| crystal | case | method | spin population summed over all Al atoms [electrons] | spin population summed over all Hf atoms [electrons] | spin population summed over all N atoms [electrons] | spin population summed over all Zn atoms [electrons] |
|---|---|---|---|---|---|---|
| aluminium nitride (AlN) | defect pair of hafnium replacing aluminum and zinc replacing aluminum, charge +1, spin 1/2, about Cs symmetry | PBEsol on HSE06 geometries | 0.02 | 0.00 | 0.92 | 0.06 |